{"compound": "double perovskite ScBa2SbO6", "system": "tungsten on the antimony site", "method": "HSE06", "ε(2-/3-) − Ev [eV]": 5.33, "Ec − ε(2-/3-) [eV]": 0.02}
{"compound": "Ir6CoFe5", "space_group": "No. 12", "method": "r2SCAN", "EFG asymmetry parameter η at the Co site": 0.14}
{"compound": "strontium thioaluminate", "space_group": "No. 70", "system": "manganese on the aluminum site, site 32h at 0.08 0.3 0.25, in the growth that favours it most", "method": "r²SCAN with HSE06 band edges", "remark": "further charges may be stable", "energy of formation for net charge +3 with the electron chemical potential at the VBM [eV]": 0.30, "energy of formation for net charge +2 with the electron chemical potential at the VBM [eV]": -0.22, "energy of formation for net charge +1 with the electron chemical potential at the VBM [eV]": -0.35, "energy of formation for net charge 0 with the electron chemical potential at the VBM [eV]": 0.67}
{"compound": "rhombohedral GeSb2Te4 (0001)/orthorhombic NaAlF4 (010) heterojunction", "method": "r²SCAN+rVV10 with HSE06 band edges", "remark": "this method missed its lab check", "conduction-band edge of GeSb2Te4 above that of NaAlF4 [eV]": -3.69}
{"compound": "bilayer iridate Ir2Sr3O7", "space_group": "No. 139", "system": "Mössbauer hyperfine parameters of 193Ir", "method": "r2SCAN", "quadrupole splitting ΔEQ of Ir [mm/s]": -0.82, "iridium electric field gradient (Vzz) [×10²¹ V/m²]": -5.31, "EFG asymmetry parameter η at the Ir site": 0.00}
{"compound": "Ir3NiSb12", "space_group": "No. 148", "method": "r²SCAN+rVV10", "magnitude of the Ir quadrupole coupling constant [MHz]": 73.6, "highest zero-field quadrupole resonance frequency of the Ir nuclei [MHz]": 36.9}
{"compound": "PtRh6Cr5", "space_group": "No. 71", "method": "r2SCAN", "ΔE_hull [meV atom⁻¹]": 28}
{"compound": "hexagonal lithium potassium sulphate", "method": "r2SCAN", "root-mean-square displacement of K along one axis at 0 K [angstrom]": 0.064, "root-mean-square displacement of Li along one axis at 0 K [angstrom]": 0.082, "root-mean-square displacement of S along one axis at 0 K [angstrom]": 0.046, "root-mean-square displacement of O along one axis at 0 K [angstrom]": 0.074}
{"compound": "GaLa3O", "space_group": "No. 12", "method": "r²SCAN+rVV10", "mean atoms-in-molecules (AIM) basin volume for La [Å3]": 33.1, "mean atoms-in-molecules (AIM) basin volume for Ga [Å3]": 30.8, "mean atoms-in-molecules (AIM) basin volume for O [Å3]": 15.1}
{"compound": "SrMg5Ir2", "space_group": "Immm", "method": "r2SCAN", "iridium electric field gradient (Vzz) [×10²¹ V/m²]": -3.77, "EFG asymmetry parameter η at the Ir site": 0.90}
{"compound": "romarchite (stannous oxide)", "system": "yttrium–fluorine defect pair (Y_Sn–F_O)", "method": "HSE06", "remark": "F_O–Y_Sn(0) has rearranged away from the named sites", "association energy (Fermi energy at mid-gap, > 0 is attractive) [eV]": 0.20}
{"compound": "β-Al9Mn3Si", "method": "r²SCAN+SOC", "μ_orb of Mn (spins ∥ c) [Bohr magnetons]": 0.017, "Mn orbital moment for magnetization along the a axis [Bohr magnetons]": 0.021}